LuSc3N4 (space group P-6m2) | SevenNet-0 (machine-learned potential) (remark: without LO-TO splitting) | highest optical phonon frequency at Γ 603 cm-1
CaTiPt2In (space group I-4m2) | r2SCAN meta-GGA (remark: without LO-TO splitting) | highest optical phonon frequency at Γ 231 cm-1
Mg2Zn2SSe3 (space group P3m1) | PET-OMAD-S (machine-learned potential) (remark: without LO-TO splitting) | highest optical phonon frequency at Γ 366 cm-1
Cd3AlB8 (space group P6/mmm) | PET-OMAD-S (machine-learned potential) (remark: without LO-TO splitting) | highest optical phonon frequency at Γ 812 cm-1
B20 PdAl, +2.25% shear strain between [110] and [001] | MACE-MPA-0 (machine-learned potential) (remark: without LO-TO splitting) | highest optical phonon frequency at Γ 302 cm-1
MgAl2Se4 (space group R-3m) | vdW-DF3-opt2 (remark: without LO-TO splitting) | highest optical phonon frequency at Γ 462 cm-1
3R-niobium diselenide, -1.5% uniaxial strain along [11-20], other dimensions held | r2SCAN+D3(BJ) (remark: without LO-TO splitting) | highest optical phonon frequency at Γ 289 cm-1
RbLiMgCl4 (space group I4mm) | r2SCAN meta-GGA (remark: without LO-TO splitting) | highest optical phonon frequency at Γ 419 cm-1
Ti6In2N (space group Fm-3m) | DFT (PBEsol) (remark: without LO-TO splitting) | highest optical phonon frequency at Γ 524 cm-1
Na2SrSbH (space group P4/mmm) | vdW-DF2 (remark: without LO-TO splitting) | highest optical phonon frequency at Γ 720 cm-1
Y2SnSe (space group R-3m) | DFT (PBEsol) (remark: without LO-TO splitting) | highest optical phonon frequency at Γ 195 cm-1
MgSnO3 (space group Pnma) | DFT (PBEsol) (remark: without LO-TO splitting) | highest optical phonon frequency at Γ 691 cm-1
AuMgBi (space group R-3m) | PET-OMat-S (machine-learned potential) (remark: without LO-TO splitting) | highest optical phonon frequency at Γ 220 cm-1
KIrS2 (space group R-3m) | optB88-vdW (remark: without LO-TO splitting) | highest optical phonon frequency at Γ 338 cm-1
LiNbO3-type zinc metastannate (space group R3c), +2.25% uniaxial strain along [0001] | DFT (PBEsol) (remark: without LO-TO splitting) | highest optical phonon frequency at Γ 659 cm-1
Fe2Pt (space group Fd-3m) | DFT (PBEsol) (remark: without LO-TO splitting) | highest optical phonon frequency at Γ 338 cm-1